Calculated properties

reaction Mo(EtCp)2* + O* → Mo(cyclo[C(CH2CH2)CHCHCHCH])(EtCp)* + OH* on Mo(110) | r2SCAN+rVV10//rev-vdW-DF2 (remark: the same calculation in rev-vdW-DF2 missed its lab check) | barrier height from the separately adsorbed reactants: 1.53 eV
the reaction Rh(Me-amd)* + O* → Rh(CH3NC(CH3)NCH2)* + OH* on Rh(111), Me-amd: N,N'-dimethylacetamidinate | optB88-vdW//rev-vdW-DF2 (remark: the same calculation in rev-vdW-DF2 missed its lab check) | barrier height from the separately adsorbed reactants: 1.18 eV
the reaction Ru(CH2CHCHCH2)(PhEt)* + O* → Ru(CH2CHCCH2)(PhEt)* + OH* on Ru(10-15), PhEt: ethylbenzene | optB88-vdW//rev-vdW-DF2 (remark: the same calculation in rev-vdW-DF2 missed its lab check) | barrier height from the separately adsorbed reactants: 2.24 eV
the reaction Ir(C2H4)2(Cp)* + H* → Ir(C2H4)2* + CpH* on Ir(211) | rev-vdW-DF2 (remark: this method missed its lab check; the path may rise further; a lower path, on which other bonds change too, may exist; only an estimate, as no saddle converged) | barrier height from the separately adsorbed reactants: 1.03 eV